monoclinic YSc3Al2N6 (C2, monoclinic), under biaxial strain of +1% in the (001) plane by GGA-PBE → cell volume per atom 11.3 A^3/atom
CdMg3O4 (P-4m2) by PET-OMat-S (machine-learned potential) → cell volume per atom 13.3 A^3/atom
LiFeS2 (P-3m1) by DFT-LDA → cell volume per atom 13.4 A^3/atom
orthorhombic KLuSn2O6 (Amm2, orthorhombic) by GGA-PBE → cell volume per atom 13.8 A^3/atom
Co2PtNi (Cmmm) by EAM (force field) → cell volume per atom 11.8 A^3/atom
trigonal Re4S3Te5 (P3m1, trigonal) by rev-vdW-DF2 → cell volume per atom 22.0 A^3/atom
tetragonal Mn6SnGeC2 (P4/mmm, tetragonal), under biaxial strain of -3% in the (001) plane by PET-OMat-S (machine-learned potential) → cell volume per atom 10.9 A^3/atom
GeSi5N8 (I-4), +1.5% biaxial strain in the (100) plane by r2SCAN meta-GGA → cell volume per atom 10.0 A^3/atom